Simulation summary

At the PET-OMat-S (machine-learned potential) level, the Ba-Sr-Pd compound Ba2Sr2Pd in P4/mmm, no. 123 shows an elastic stiffness coefficient c44 of 7.23 GPa, a Poisson's ratio (Voigt–Reuss–Hill average) of 0.281, a vL (polycrystal) of 2.774 km s⁻¹, an isotropic aggregate VS of 1.530 km s⁻¹ and an elastic Debye temperature θD of 138.5 K.
At the DFT-r2SCAN level, PbSi3C3Sn in Pm, no. 6 shows a shortest Sn–neighbor distance in the first coordination shell of 2.242 angstrom and a maximum first-shell bond length around tin of 2.468 angstrom.
At the PET-MAD-S 1.6 (machine-learned potential) level, Cd2GeSiSb4 in I-4, no. 82 shows an elastic stiffness coefficient c44 of 30.04 GPa, a Poisson's ratio (Voigt–Reuss–Hill average) of 0.290, a vL (polycrystal) of 3.787 km s⁻¹, an isotropic aggregate VS of 2.058 km s⁻¹ and an elastic Debye temperature θD of 218.0 K.
When AgInS2 (I-42d) is measured, the band gap is 1.87 eV (chalcopyrite, 300 K). According to B1WC, chalcopyrite silver indium disulfide in I-42d, no. 122 has a calculated bandgap energy of 1.3 eV.
According to DFT-r2SCAN, Ge2CN4 in Aea2, no. 41 has a static dielectric constant ε0 of 8.
According to DFT-PBEsol, gadolinium disilicate in C2/m, no. 12 (at 20 GPa) has a magnetization M of 1.3 μ_B/atom.
According to B3LYP, nickel(II) stannate in R-3, no. 148 (uniaxial strain ∥ [11-20]: -2.25%) has a magnetization M of 0.4 μ_B/atom.
According to DFT-PBEsol, GaIn3As3Sb in Cm has an elastic Debye temperature θD of 241.4 K.
At the r²SCAN+D3(BJ)-ATM level, AuInPd2 in P4mm (remark: doubtful) shows a ⟨vF⟩ of 7.863 10⁵ m/s.
At the PET-OMAD-S (machine-learned potential) level, CSi3 in R3m, no. 160 shows a V/N of 15 Å³/atom.
At the HISS level, Rb3Cr3Se2S4 in P1, no. 1 (remark: doubtful) shows a mh* (harmonic average over directions) of 0.683 m_0.
At the PET-OMAD-S (machine-learned potential) level, the Y-Pd-Zn compound Y3PdZn2 in P-3m1, no. 164 shows an elastic stiffness coefficient c44 of 28.73 GPa, a Poisson's ratio (Voigt–Reuss–Hill average) of 0.317, a vL (polycrystal) of 4.160 km s⁻¹, an isotropic aggregate VS of 2.152 km s⁻¹ and an elastic Debye temperature θD of 258.4 K.
At the DFT-PBEsol level, NaPbSeI in R3m shows a conduction-band effective mass of 0.44 m_0.
At the DFT-PBEsol level, Al5N2Sb2P in Cm, no. 8 (remark: doubtful) shows an energy of mixing ΔE_mix (reference states: Al5N2P3 and Al5N2Sb3, both in space group Imm2) of 26.40 meV per atom.
At the DFT-r2SCAN level, the cesium hafnium selenide Cs2HfSe3 in Cmcm, no. 63 shows a V/N of 38 Å³/atom.
At the MS-PBEl level, the Nb-Co-Ir compound Nb2CoIr3 in R-3m, no. 166 shows a magnetization M of 0.2 μ_B/atom.
At the DFT-PBEsol level, the potassium sodium antimonide KNa2Sb in R3m, no. 160 shows a GH of 8.23 GPa, an E_VRH of 20.19 GPa, an elastic stiffness coefficient c11 of 39.77 GPa, an elastic stiffness coefficient c12 of 11.96 GPa and an elastic stiffness coefficient c13 of 2.37 GPa.
According to MACE-MPA-0 (machine-learned potential), Cs2NaAsBr2Cl4 in I4/mmm, no. 139 has a bulk modulus K of 16 GPa.
According to PET-OMAD-S (machine-learned potential), Sr3Li2Mg2P4 in P-3m1 has a GH of 37.06 GPa, an E_VRH of 88.53 GPa, an elastic stiffness coefficient c11 of 103.4 GPa, an elastic stiffness coefficient c12 of 25.64 GPa, an elastic stiffness coefficient c13 of 27.36 GPa and an elastic stiffness coefficient c33 of 72.11 GPa.
At the optB88-vdW level, In2Al4AsPSb4 in Cm (remark: doubtful: it includes the strain energy of another functional's geometry) shows an energy of mixing ΔE_mix (reference states: InAl2PSb2 and InAl2AsSb2, both in space group P3m1) of -0.408 meV per atom.
According to DFT-PBEsol, the Nb-W compound NbW3 in P4/mmm, no. 123 has a V/N of 16 Å³/atom.
At the PET-MAD-S 1.6 (machine-learned potential) level, In3Al2SbSe6 in C2/m, no. 12 shows a formation energy from the elements of -0.6 eV/atom.
In experiments on FeGe (P6/mmm), the ordered moment is 1.67 μB (hexagonal, for Fe, 4.2 K). At the r²SCAN+rVV10 level, hexagonal iron monogermanide shows a N(E) within ~0.2 eV of EF of 0.518 states/eV per atom, a spin polarization around the Fermi energy of -0.84 % and a maximum spin magnetic moment on a single atom of 2.376 μ_B.
At the GAM level, the titanium magnesium carbide Ti3MgC in Pm-3m, no. 221 shows a V/N of 15 Å³/atom.